Within r2SCAN, a Ga atom (bonded to 4 O; 3.36 Å from the defect) at an O vacancy (charge +2; the missing O was bonded to 3 Ga; nearest metals Ga at 2.0 Å, Ga at 2.0 Å, Ga at 2.3 Å, Ga at 2.8 Å and Ga at 3.0 Å) in amorphous InGaO_x (In/Ga = 1/5) (remark: such values missed their lab check; a learned potential made the glass) is found to have a C_Q (e²qQ/h) of ⁷¹Ga of -15.5 MHz and a quadrupole asymmetry parameter η of 0.29. Within HSE06 on r2SCAN geometries, a Ga atom (bonded to 4 O at 1.77 to 1.87 Å) in amorphous Ga2O3 (defect-free, quenched sample 8) (remark: such values missed their lab check; a learned potential made the glass) is found to have a C_Q (e²qQ/h) of ⁷¹Ga of 22.8 MHz.